Calculated properties

SnGeSi (Cm, No. 8) by HSE06 -> energy of mixing ΔE_mix (reference states: Ge₂Si and Sn₂Si, both in space group Imma) 8.896 meV atom⁻¹